DFT results

formula  method  result
one Ag adatom on pristine θ-TaN(0001) with Ta termination  rev-vdW-DF2  distance to the nearest Ta atom (at the easiest hop's saddle) 2.73 Å; height above the clean surface's outermost atom (at the easiest hop's saddle) 2.26 Å; Bader charge (at the easiest hop's saddle) -0.32 e; magnitude of its Hirshfeld spin moment (at the easiest hop's saddle) 0.00 μB
a single Ni adatom on Ta(110)  r2SCAN+rVV10  distance to the nearest Ta atom (at its lowest site) 2.43 Å; height above the clean surface's outermost atom (at its lowest site) 1.72 Å; Bader charge (at its lowest site) -0.67 e; magnitude of its Hirshfeld spin moment (at its lowest site) 0.00 μB